HSE06-D3(BJ)//r²SCAN+rVV10 gives the reaction InMe3 → InMe2* + Me* (dissociative adsorption) on bare monoclinic ZrO₂(1̄11) (1.33 nm² supercell) (remark: the saddle may be that of another motion) a calculated gap of the thin slab with its surface states (at the transition state) of 4.13 eV.

HSE06-D3(BJ)//r²SCAN+rVV10 gives the reaction O-H* + O-Mg(C5H5)* → (O)2Mg* + CpH (later ligand exchange; following O-H* + MgCp2 → O-Mg(C5H5)* + CpH; the grafted Mg is bonded to one O and one OH of the surface) on SiO₂(101) (α-cristobalite, 4.9 single silanols/nm²) (1.63 nm² supercell) (remark: may be largely strain) a calculated gap of the thin slab with its surface states (after the step, with any gaseous product gone) of 6.39 eV, a highest occupied level of the slab (after the step, with any gaseous product gone, relative to vacuum) of -7.94 eV and a lowest unoccupied level of the slab (after the step, with any gaseous product gone, relative to vacuum) of -1.56 eV.

HSE06-D3(BJ)//r²SCAN+rVV10 gives the etch step Cl2(g) → Cl (on a further Ge) + Cl (on the site's neighbour Ge), with the surface's Ge-Ge and Ge-Ge parted, and Ge-H formed (the first reaction of Cl2 near the Ge-Ge back bond of (*Ge)3GeH) on slab of Ge(111) whose top-layer atoms are each capped with one H (1.25 nm² surface cell) (remark: its k-points omit Γ, so the gap may be too wide) a calculated gap of the thin slab with its surface states (before the step) of 1.82 eV, a highest occupied level of the slab (before the step, relative to vacuum) of -4.86 eV, a lowest unoccupied level of the slab (before the step, relative to vacuum) of -3.04 eV and a calculated gap of the thin slab with its surface states (with the products adsorbed) of 1.21 eV.

HSE06-D3(BJ)//r²SCAN+rVV10 predicts that the etch step (*F)(*O)3ZnF → the surface without it + ZnF2(g) (ZnF2 leaving; once the site has reacted with 2 HF) on clean (101̄0) face of ZnO in the wurtzite structure (1.34 nm² surface cell) has a calculated gap of the thin slab with its surface states (before the step) of 2.55 eV, a highest occupied level of the slab (before the step, relative to vacuum) of -7.17 eV, a lowest unoccupied level of the slab (before the step, relative to vacuum) of -4.62 eV, a calculated gap of the thin slab with its surface states (after the step, with any gaseous product gone) of 2.52 eV, a highest occupied level of the slab (after the step, with any gaseous product gone, relative to vacuum) of -6.20 eV and a lowest unoccupied level of the slab (after the step, with any gaseous product gone, relative to vacuum) of -3.68 eV.

HSE06-D3(BJ)//r²SCAN+rVV10 predicts that the etch step *OH + *OH → *O + H2O(g) (H2O forming from OH and a neighbouring OH; once the site has reacted with 2 HCl) on bare rutile SnO2(110) (1.29 nm² cell) (remark: sensitive to the slab's thickness; the initial surface may have a lower form) has a calculated gap of the thin slab with its surface states (before the step) of 2.44 eV, a highest occupied level of the slab (before the step, relative to vacuum) of -8.68 eV and a lowest unoccupied level of the slab (before the step, relative to vacuum) of -6.24 eV.

HSE06-D3(BJ)//r²SCAN+rVV10 predicts that the reaction Sn(NMe2)4 → Sn(NMe2)3* + NMe2* (dissociative adsorption) on clean Si(100) with a buckled-dimer p(2×2) reconstruction (1.18 nm² supercell) (remark: its k-points omit Γ, so the gap may be too wide) has a calculated gap of the thin slab with its surface states (before the step) of 0.80 eV, a highest occupied level of the slab (before the step, relative to vacuum) of -5.50 eV, a lowest unoccupied level of the slab (before the step, relative to vacuum) of -4.70 eV and a calculated gap of the thin slab with its surface states (with the products adsorbed) of 0.99 eV.

HSE06-D3(BJ)//r²SCAN+rVV10 predicts that the etch step (*N)3SiF + H(g) → (*N)2SiHF + *N• (H• breaking the Si-N back bond, from the Si side) on amorphous Si3N4 with 4.3 F and 4.3 NH per nm² (at a site with one Si that starts bonded to F at 1.58, N at 1.73, N at 1.77 and N at 1.80 Å, whose 1.80 Å bond breaks, 1.16 nm² cell) (remark: one patch of a glass that a learned potential made; one site of one small amorphous model; the surface is metastable, as it has a lower form) has a calculated gap of the thin slab with its surface states (before the step) of 4.96 eV, a highest occupied level of the slab (before the step, relative to vacuum) of -6.93 eV, a lowest unoccupied level of the slab (before the step, relative to vacuum) of -1.96 eV and a calculated gap of the thin slab with its surface states (at the transition state) of 2.33 eV.

HSE06-D3(BJ)//r²SCAN+rVV10 gives the etch step *Mg + *OH + HF(g) + H2O(g) → *Mg-F + H2O(g) + H2O(g) (HF turning OH into H2O, with H2O as the proton's relay) on hydroxylated MgO(111), with 13.1 bridging OH per nm² (0.91 nm² cell) a calculated gap of the thin slab with its surface states (before the step) of 3.84 eV, a highest occupied level of the slab (before the step, relative to vacuum) of -4.51 eV, a lowest unoccupied level of the slab (before the step, relative to vacuum) of -0.67 eV, a calculated gap of the thin slab with its surface states (after the step, with any gaseous product gone) of 3.88 eV, a highest occupied level of the slab (after the step, with any gaseous product gone, relative to vacuum) of -4.82 eV and a lowest unoccupied level of the slab (after the step, with any gaseous product gone, relative to vacuum) of -0.94 eV.

HSE06-D3(BJ)//r²SCAN+rVV10 predicts that the etch step H2O2(g) → H2O (near the surface, with no covalent bond to it) + O (on a further Ge and its neighbour Ge), with the surface's Ge-Ge and Ge-Ge parted (the first reaction of H2O2 near the Ge-Ge back bond of (*Ge)(*Si)(*SiH)GeH) on dimerized Si₀.₅Ge₀.₅(100)-(2×1) with all dimer atoms singly capped by hydrogen (near the site: one Ge that starts bonded to Si at 2.38, Ge at 2.44, Ge at 2.44 and Ge at 2.46 Å, 1.22 nm² cell) (remark: its k-points omit Γ, so the gap may be too wide; one random arrangement of the alloy) has a calculated gap of the thin slab with its surface states (before the step) of 2.07 eV, a highest occupied level of the slab (before the step, relative to vacuum) of -5.26 eV, a lowest unoccupied level of the slab (before the step, relative to vacuum) of -3.19 eV, a calculated gap of the thin slab with its surface states (at the transition state) of 0.74 eV and a calculated gap of the thin slab with its surface states (with the products adsorbed) of 0.93 eV.

HSE06-D3(BJ)//r²SCAN+rVV10 gives a neutral Bi atom on Si's site in H-covered Si(001)-2×1, strained by −3.0% in its plane (2.22 nm² cell) (remark: a state is metallic, and so sensitive to the k-mesh; its electronic state is in doubt; its k-points omit Γ, so the gap may be too wide) a calculated gap of the thin slab with its surface states (with Bi in the sixth atomic layer) of 0.06 eV and a calculated gap of the thin slab with its surface states (with Bi in the ninth atomic layer) of 0.07 eV.

r²SCAN+rVV10 gives the etch step *OH + *OH → *O + H2O(g) (H2O forming from OH and a neighbouring OH; once the site has reacted with 2 HBr) on clean (101) face of anatase-phase TiO₂ (1.16 nm² surface cell) (remark: the initial surface may have a lower form) a calculated gap of the thin slab with its surface states (before the step) of 1.97 eV.

HSE06-D3(BJ)//r²SCAN+rVV10 predicts that the etch step *PH + HF(g) → F (on 1 In) + *PH-H (HF splitting its H-F bond; once the site has reacted with 1 HF) on bare InP(110) (1.47 nm² cell) (remark: its k-points omit Γ, so the gap may be too wide; the saddle covers only a later part of the step) has a calculated gap of the thin slab with its surface states (at the transition state) of 2.29 eV.